Computed values

compound & symmetry & system & functional & remark & result \\
\hline
MgHgZnS$_3$ & P3m1, No. 156 & Ag substitutional on Hg (site 2 of 2), sublattice concentration 1/6 & vdW-DF2 & doubtful & net spin magnetic moment per cell 0.456 Bohr magnetons; largest local magnetic moment (spin contribution) 0.075 Bohr magnetons \\
In2GaAlP4 & Pc & neutral Al interstitial, 32-atom cell & r2SCAN meta-GGA & - & displacement d$_{max}$ of the most displaced host atom 1.612 angstrom \\